{"compound": "K2InGaS4", "space_group": "No. 7", "method": "DFT-r2SCAN", "hole effective mass (harmonic mean over directions) [m_0]": 1.127, "ΔE_mix vs. Pna21 KInS2 and Pna21 KGaS2 [meV/atom]": 1.278}
{"compound": "CsMgTlF4", "space_group": "No. 107", "method": "DFT-r2SCAN", "hole effective mass (harmonic mean over directions) [m_0]": 1.264}
{"compound": "RbNa2AsCl6", "space_group": "No. 148", "method": "LAK", "remark": "doubtful", "hole effective mass (harmonic mean over directions) [m_0]": 6.632}
{"compound": "Tl2HfBr2I4", "space_group": "No. 12", "method": "WC", "hole effective mass (harmonic mean over directions) [m_0]": 1.352}
{"compound": "MgCdS2", "space_group": "No. 8", "method": "DFT-PBEsol", "hole effective mass (harmonic mean over directions) [m_0]": 0.526, "polycrystalline shear modulus in the Voigt-Reuss-Hill approximation [GPa]": 17.74, "isotropic Young's modulus in the Voigt–Reuss–Hill (VRH) scheme [GPa]": 48.43, "ν (Hill average)": 0.365, "longitudinal wave velocity of the polycrystalline aggregate [km s⁻¹]": 4.859, "isotropic aggregate V_S [km s⁻¹]": 2.241}
{"compound": "Tl2ReBr6", "space_group": "No. 12", "system": "atomically thin sheet, 1-layer-thick film", "method": "r2SCAN+rVV10", "remark": "not the ground state", "hole effective mass (harmonic mean over directions) [m_0]": 1.519, "largest atomic spin magnetic moment [μB]": 2.158}
{"compound": "In2Al5GaTe3SeS4", "space_group": "No. 8", "method": "rVV10", "hole effective mass (harmonic mean over directions) [m_0]": 0.315, "ΔE_mix vs. Cm In2Al5GaTe4S4 and Cm In2Al5GaSe4S4 [meV/atom]": 4.685}
{"compound": "Y4HfZr2O12", "space_group": "No. 2", "method": "r2SCAN-L", "remark": "doubtful", "hole effective mass (harmonic mean over directions) [m_0]": 2.129}